Computed values

near-interface Ga dangling bond backed by three N, SiO2 on the polar faces of GaN, 0.7 Å into the GaN from interface 1, the Ga face, (0001), of GaN against SiO2, total charge 0, reaction: among the atoms of Ga• + H2S, a step that breaks Ga-O, Ga-O and S-H and forms Ga-H and Ga-S
functional: r2SCAN
remark: one path at one site in one model; a more direct path may be much lower; the top is that of the reactants' approach, before the bond breaks; not checked against measurements
energy of the transition state relative to the neutral dangling bond alone and H2S in the gas: 1.19 eV

a Si dangling bond (backed by three O) near the interface of SiO2 on Si0.75Ge0.25(110) strained to Si, 4.3 Å into the amorphous SiO2 from interface 2, total charge 0, reaction: Si• + H2S → Si-SH + H
functional: HISS
remark: one path at one site in one model; the bonds that change differ from those named; only one step of a longer route, starting from an intermediate; not checked against measurements
energy of the transition state relative to the neutral dangling bond alone and H2S in the gas: 0.96 eV
energy of the final state relative to the neutral dangling bond alone and H2S in the gas: 0.36 eV